Calculated properties

r²SCAN+rVV10 run on cubic NiAl(110)/hexagonal LaGa2(10-11) junction finished: work of separation = 2.25 J/m², shortest distance across = 2.42 Å, contact potential = 1.15 eV
r²SCAN+rVV10 run on hexagonal BaAgP(10-10)/orthorhombic BaZnOS(010) junction finished: work of separation = 0.47 J/m², shortest distance across = 2.59 Å, interface dipole = 0.12 eV
r²SCAN+rVV10 run on tetragonal W5Si3(100)/HfO2(100) (Pca2_1) junction (remark: this method failed a lab check: work of separation) finished: work of separation = 1.63 J/m²
r²SCAN+rVV10 run on P4/mmm CoPt(100) on I4/mmm La2BiO2(101) finished: work of separation = 2.31 J/m², shortest distance across = 2.34 Å, contact potential = 1.31 eV